Simulation summary

1. aqueous oxidation of the Si-B bond of SiF3-BH3⁻ (a cluster model of boron-doped silicon) by peracetic acid, extra explicit H2O: 3, etchant: 1 M, path: alternative to the lowest found, mechanism: one-step oxidation: r²SCAN-D4/SMD//B3LYP-D4 (remark: this method missed its lab check) Gibbs free energy of activation ΔG‡ at 25 °C for the greatest climb from the reactants or any previously reached minimum 63.8 kJ/mol
2. monoclinic ZrO2, vacancy–La complex (V_{O}–La_{Zr}), ground-state configuration in each charge state: HSE06 hybrid DFT (remark: not checked against measurements) (+/0) charge transition level above the VBM 3.96 eV, pressure coefficient of the (+1/0) transition level relative to the valence band maximum -4 meV/GPa, rate of change with pressure of E_C − E_T for the (+1/0) level 0 meV/GPa
3. gas-phase dissociative electron attachment e⁻ + SiCl3(hfac) → SiCl3⁻ + hfac, hfac: hexafluoroacetylacetonato: PBE0-D3(BJ)//ωB97X-D3(BJ) (remark: not checked against measurements) 0 K thermochemical limit for the reaction 1.20 eV
4. cubic C1 Ta1 (space group Fm-3m), dissolved Na, Δμ_i ≤ 0 and vacancy E_f ≥ 0 as the only bounds on the rich limits, no limits from other compounds: PBEsol on r²SCAN geometries (remark: not checked against measurements) Q_int (equilibrium, Ta-rich, from the most stable site) 9.71 eV, Q_int (equilibrium, C-rich, from the most stable site) 10.14 eV
5. gas-phase protolysis Sc(Me-amd)3 + N2H4 → Sc(Me-amd)2(NH2NH) + HMe-amd, HMe-amd: N,N'-dimethylacetamidine, Me-amd: N,N'-dimethylacetamidinate: PBE0-D3(BJ)//ωB97X-D3(BJ) (remark: the same calculation in ωB97M-V missed its lab check on activation energies; the saddle lies below the separated products) H(TS) − H(separated reactants) at 298 K on the singlet (S = 0) surface -34.7 kJ/mol
6. monoclinic HfO2 (space group P21/c), vacancy–W complex (V_{O}–W_{Hf}), O site surrounded by 3 Hf atoms averaging 2.08 Å away, m_tot(q = -2) = 2 μB, m_tot(q = -3) = 1 μB: r2SCAN meta-GGA (remark: the spin is unsure; such energies were too low in their lab check) E_opt (vertical), electron photoionization to the conduction band from charge -3 1.14 eV
7. amorphous In-Ga-Zn oxide (In:Ga:Zn = 4:1:1), H atom (neighbours In at 1.85 Å (which has 5 O), In at 2.19 Å (5 O); nearest O at 2.61 and 2.73 Å) at an O vacancy holding one H (charge +1; as H on metal; the missing O was bonded to 3 In; nearest metals In at 2.1 Å, In at 2.3 Å, In at 2.5 Å, In at 3.1 Å and In at 3.2 Å): LAK on r²SCAN geometries (remark: such values missed their lab check, which had only other elements; a learned potential made the glass) ²H NMR quadrupolar coupling parameter C_Q 0.040 MHz, EFG asymmetry parameter η 0.45
8. interstitial H in amorphous In-Sn-Zn oxide (In:Sn:Zn = 4:1:1), 150-atom sample no. 6: HSE06 + transition-state theory with r²SCAN prefactors (remark: a learned potential made the glass; the activation energy is too high, to judge by measurements on In-Ga-Zn oxides) activation energy E_a for diffusion of the defect with charge +1 between 100 and 400 °C 1.40 eV, lg(D_0 / cm² s⁻¹), charge state +1, Arrhenius fit over 100–400 °C -1.2
9. amorphous-phase Ga2O3, reaction Ga-O + NH3 → Ga-NH2 + H-O of one molecule with one Ga-O bond, breaking one 1.78 Å bond, chosen for its low saddle-point energy, between an attacked Ga with 4 O ligands and a leaving O linking 2 Ga at an angle of 140°: r²SCAN on r²SCAN+rVV10 geometries (remark: not checked against measurements; a learned potential made the glass; other bonds change too; the search is unsure in glasses with a metal) initial-state energy (molecule next to the bond) referenced to the free gas and the bare glass 0.12 eV
10. Ni(cyclo[C(CHCH3)CHCHCHCH]) adsorbed on Al-terminated NiAl(100): r²SCAN+rVV10//rev-vdW-DF2 (remark: the same calculation in rev-vdW-DF2 missed its lab check) formation energy (reference species: Ni(s), CH4(g), H2(g)) 5.62 eV
11. reaction MoCp2Cl2* → Mo(cyclo[CCHCHCHCH])CpCl2* + H* on Mo(110) precovered with 5.7 CH3 per nm², cell cross-section 1.75 nm^2: r²SCAN+rVV10//rev-vdW-DF2 (remark: the same calculation in rev-vdW-DF2 missed its lab check on clean surfaces' barriers) ΔE_TS relative to the clean surface (gas-phase reference for both) 1.73 eV
12. amorphous In-Ga-Zn oxide (In:Ga:Zn = 2:1:3), O atom (bonded to 3 In and 1 Ga; 3.58 Å from the defect) at interstitial H (charge +1; as a hydroxyl; nearest metals Ga at 2.2 Å, Zn at 2.4 Å, Zn at 2.6 Å, Ga at 2.9 Å and In at 2.9 Å): r2SCAN meta-GGA (remark: not checked against measurements; a learned potential made the glass; without the cell's charged background, about 0.2 eV higher per unit of positive charge; with the core hole its sign may differ) O 1s binding energy shift in the initial-state approximation, relative to the O mean in the pristine film 0.29 eV, defect-induced initial-state shift in the O 1s binding energy of the same atom 0.11 eV
13. SiBr3Cl/ScSi(010) (Sc/Si-terminated, axis convention c < a < b): optB88-vdW//rev-vdW-DF2 (remark: the same calculation in rev-vdW-DF2 missed its lab check) E_ads (negative if bound) -3.43 eV, formation energy relative to HCl(g), SiH4(g), HBr(g) and H2(g) -6.55 eV
14. Si–Si bond oxidation in Si(SiH3)F2-SiH3 (Si cluster model) by aqueous HO2⁻, 1 M etchant, +4 explicit H2O, multi-step oxidation: LC-ωPBE-D3(BJ)/SMD//B3LYP-D4 (remark: this method missed its lab check; a deeper minimum may come first, from which it would be higher) Gibbs free energy of activation ΔG‡ at 25 °C for the greatest climb from the reactants or any previously reached minimum 49.5 kJ/mol, log10(k_Eyring/s⁻¹) per bond at 25 °C with 1 mol/L etchant 4.1
15. 4H-SiC, O–P complex (O_{i}–P_{C}), 4H polytype, charge 0, spin 1/2, on the quasi-cubic site of C, about C1 symmetry, nucleus: C with 4 Si at 1.84 to 1.89 Å, 1.87 Å from the atom with the most spin: r²SCAN on HSE06 geometries (remark: this charge is never the stable one; probably depends on the cell's size; sensitive to the k-mesh; rough, as it's sensitive to the k-mesh; in a test radical the isotropic part was over 25% off the all-electron value) isotropic ¹³C hyperfine coupling constant 58.4 MHz, b(¹³C) (where A∥ = a + 2b) 0.82 MHz
16. polar Pca2₁ phase of Hf0.5Zr0.5O2 with 3.12 cat.% Ba and compensating vacancies on 1.56% of O sites, ε = -2% (biaxial), (111) film, Zr16Hf15BaO63 SQS supercell, uniform P reversal along the tetragonal-mediated path: HSE06 on r²SCAN+rVV10 geometries (remark: not checked against measurements; the tetragonal structure is distorted; the reversed state isn't stable) barrier for reaching the tetragonal structure 23.4 meV per formula unit
17. aqueous species As(PO4)(OH)2²⁻, trigonal pyramidal, singlet, ligand bound by 1 phosphoryl O; ligand, in any protonation state: phosphate: B3LYP-D4/C-PCM with no outer waters computed As–O(P=O) bond length 1.833 Å, As–O_OH distance 1.813 Å
18. amorphous Ga-Zn mixed oxide with a molar Ga-to-Zn ratio of 1:2, O atom (bonded to 1 Ga and 2 Zn; 2.56 Å from the defect) at an O vacancy holding one H (charge +1; as H on metal; the missing O was bonded to 1 Ga and 3 Zn; nearest metals Ga at 1.7 Å, Zn at 2.2 Å, Zn at 2.3 Å, Zn at 2.6 Å and Zn at 3.4 Å): r2SCAN meta-GGA (remark: such values missed their lab check; a learned potential made the glass) ¹⁷O NMR quadrupolar coupling parameter C_Q 4.22 MHz, EFG asymmetry parameter η 0.62
19. dissociation of adsorbed CH3OH into adsorbed CH3O and H on Ru(0001) with 1.9 preadsorbed Cp ligands per nm², cell cross-section 1.59 nm^2: optB88-vdW//rev-vdW-DF2 (remark: the same calculation in rev-vdW-DF2 missed its lab check on clean surfaces' barriers) reaction barrier measured from the adsorbed reactant 0.51 eV, reverse activation barrier from the separately adsorbed products 1.19 eV
20. water-induced Ge–Si bond scission in aqueous GeH2(SiH3)-SiH3 (a molecular model of SiGe), +4 explicit H2O, pure H2O, direct, no adduct: PBE0-D3(BJ)/SMD//B3LYP-D4 (remark: this method missed its lab check) ΔG of the reactant complex vs. separated reactants (25 °C) 24.5 kJ/mol, ΔG(INT) relative to isolated reactants (bond cleaved, new group on central atom, T = 25 °C) 188.9 kJ/mol, product-complex free energy at 25 °C, referenced to the free reactants 43.8 kJ/mol
21. tausonite (SrTiO3), Rh at the Ti position (Rh_{Ti}): r²SCAN with HSE06 band edges (remark: less sure for a partly filled d or f shell; the host's gap is unsure) (2+/+) charge transition level above the VBM 0.90 eV, (2+/+) charge transition level below the CBM 2.43 eV, (+/0) charge transition level above the VBM 1.19 eV, (+/0) charge transition level below the CBM 2.14 eV, (0/-) charge transition level above the VBM 1.44 eV, (0/-) charge transition level below the CBM 1.89 eV
22. clean Si(001)-2×1, reaction In(CH3)3(g) → In(CH3)2* + CH3* (dissociative adsorption; the two halves go to the two atoms of one dimer) at whichever two nearby dimer atoms give the lowest path (bare Si and bare Si), 2.36 nm² cell: r²SCAN+rVV10 (remark: not checked against measurements) adsorption energy E_ads of the reactant (negative = exothermic) -0.95 eV
23. reaction Ir(MeCp)(cod)* → Ir(cyclo[CCH2CH2CHCHCH2CH2CH])(MeCp)* + H* on Ir(211) precovered with 1.1 (MeCp) per nm², 1.82 nm² cell, cod: 1,5-cyclooctadiene: optB88-vdW//rev-vdW-DF2 (remark: the same calculation in rev-vdW-DF2 missed its lab check on clean surfaces' barriers) apparent activation barrier, referenced to the gas-phase reactant -3.30 eV
24. lone Pt adatom on 1.5% biaxially compressed Ta(110): DFT (PBEsol) (remark: the same calculation in r2SCAN+rVV10 missed its lab check on metal adatoms) ΔE_ads from the free atom (negative = exothermic) -7.664 eV